First-principles data

Within r2SCAN, substitutional Se on the Si site at the C49-TiSi$_{2}$(021)/Si(110) interface (areal density 0.6 × 10¹⁴ cm⁻²) (remark: another sort of site lies lower; an idealized interface; this method failed its lab check) is found to have a change in the conduction-band Schottky barrier with dopant segregation (doped − undoped) of -0.11 eV. Within r2SCAN, interfacial indium impurity on germanium lattice sites, NiGe(001) on Ge(001) (areal density 1.03 × 10¹⁴ cm⁻²) (remark: the Fermi level reaches a band edge; an idealized interface; this method failed its lab check) is found to have a change in the conduction-band Schottky barrier with dopant segregation (doped − undoped) of 0.01 eV. (010)-oriented NiGe contact on (001)-oriented germanium, with carbon substituted for germanium at the interface (areal density 0.78 × 10¹⁴ cm⁻²) was studied in r2SCAN (remark: the Fermi level reaches a band edge; an idealized interface; this method failed its lab check), where its change in the conduction-band Schottky barrier with dopant segregation (doped − undoped) equals 0.00 eV. interstitial H at the MoSi$_{2}$(001)/Si(110) interface (areal density 1.59 × 10¹⁴ cm⁻²) was studied in HSE06 (remark: an idealized interface; the same calculation in r2SCAN failed its lab check), where its change in the conduction-band Schottky barrier with dopant segregation (doped − undoped) equals -0.04 eV. Within r2SCAN, Al in place of Si at the interface of TiN(111) on Si(111) (0.65×10¹⁴ per cm²) (remark: an idealized interface; this method failed its lab check) is found to have a change in the conduction-band Schottky barrier with dopant segregation (doped − undoped) of 0.03 eV. Within r2SCAN, Se in place of Ge or Si at the interface of PtSi(110) on Si0.5Ge0.5(111) (0.63×10¹⁴ per cm²) (remark: the Fermi level reaches a band edge; an idealized interface; this method failed its lab check) is found to have a change in the conduction-band Schottky barrier with dopant segregation (doped − undoped) of -0.01 eV. CoSi$_{2}$(001)/Si(001) interface, sevenfold-coordinated structure, with Ti substituted for Co (areal density 1.69 × 10¹⁴ cm⁻²) was studied in r2SCAN (remark: another sort of site lies lower; a lone dopant may differ; an idealized interface; this method failed its lab check), where its change in the conduction-band Schottky barrier with dopant segregation (doped − undoped) equals -0.15 eV. As-for-Ge/Si substitution at the C49-phase TiSi$_{2}$(010)/Si$_{0.5}$Ge$_{0.5}$(001) interface (areal density 0.81 × 10¹⁴ cm⁻²) was studied in r2SCAN (remark: an idealized interface; this method failed its lab check), where its change in the conduction-band Schottky barrier with dopant segregation (doped − undoped) equals 0.05 eV.